DFT results

crystal & space group & case & method & result \\
\hline
Al1 Co3 Nb2 & P6$_3$/mmc, No. 194 & - & HSE & DOS within ~0.4 eV of E$_F$ 0.760 states/eV per atom \\
C14 Laves phase KAg$_2$ & - & La-for-K substitution, 1/12 substitution & HSE & DOS within ~0.4 eV of E$_F$ 0.299 states/eV per atom \\
C3 N1 Ta6 & R3, No. 146 & B-for-C substitution (site 3 of 3), 1/12 substitution & GGA-PBEsol & DOS within ~0.4 eV of E$_F$ 0.397 states/eV per atom \\
Mo3 Re1 S6 Te2 & Pmm2, No. 25 & neutral interstitial Te, supercell of 24 atoms & rVV10 & DOS within ~0.4 eV of E$_F$ 0.233 states/eV per atom \\
Li1 Pd2 & Fd-3m, No. 227 & - & r²SCAN & DOS within ~0.4 eV of E$_F$ 0.423 states/eV per atom \\
As1 Sc2 Te1 & R-3m, No. 166 & - & r²SCAN & DOS within ~0.4 eV of E$_F$ 0.455 states/eV per atom \\
C1 Nb2 & P-3m1, No. 164 & As-for-Nb substitution, 1/18 substitution & GGA-PBEsol & DOS within ~0.4 eV of E$_F$ 0.427 states/eV per atom \\
Co2 Ni9 Pt1 & P4/mmm, No. 123 & Cu-for-Ni substitution (site 1 of 4), Cu doping level: 11.1% & GGA-PBEsol & DOS within ~0.4 eV of E$_F$ 1.379 states/eV per atom; spin polarization around the Fermi energy -61.83 %; total spin moment m$_s$ of the cell 8.546 μB; largest on-site spin moment 1.738 μB \\
Ni6 Ru1 Zn1 & P4/mmm, No. 123 & neutral Ru-on-Zn antisite, supercell of 32 atoms & r²SCAN & DOS within ~0.4 eV of E$_F$ 0.751 states/eV per atom; spin polarization around the Fermi energy -39.06 %; total spin moment m$_s$ of the cell 25.41 μB; largest on-site spin moment 1.730 μB \\
HfZrIrW3 & R3m & - & GGA-PBEsol & DOS within ~0.4 eV of E$_F$ 0.784 states/eV per atom; G$_H$ 86.98 GPa; E$_{Hill}$ 233.0 GPa; highest Γ-point phonon frequency of the simulation cell 261.1 cm-1; VRH Poisson's ratio 0.339; longitudinal wave speed c$_L$ in a polycrystal 4.731 km/s \\
V1 Zn7 & Fm-3m, No. 225 & Hf-for-vanadium substitution, 1/4 substitution & r²SCAN & DOS within ~0.4 eV of E$_F$ 0.394 states/eV per atom \\
Ba5 In2 Sn1 & Fmmm, No. 69 & Ga-for-Sn substitution, 1/4 substitution & GGA-PBEsol & DOS within ~0.4 eV of E$_F$ 1.077 states/eV per atom \\
Co1 Rh1 W2 & I4/mmm, No. 139 & Cu-for-Co substitution, 1/8 substitution & optB86b-vdW & DOS within ~0.4 eV of E$_F$ 0.642 states/eV per atom \\
BaPt4Al6 & P-6m2 & - & GGA-PBEsol & DOS within ~0.4 eV of E$_F$ 0.372 states/eV per atom \\
Ag4 Ca1 La1 Si4 & P4/mmm, No. 123 & Ge-for-Si substitution (site 1 of 2), 1/16 substitution & LDA & DOS within ~0.4 eV of E$_F$ 0.267 states/eV per atom \\
K2 Nb1 O6 Sn1 & Fm-3m, No. 225 & Ga-for-Sn substitution, 1/4 substitution & r2SCAN+SOC & DOS within ~0.4 eV of E$_F$ 0.577 states/eV per atom \\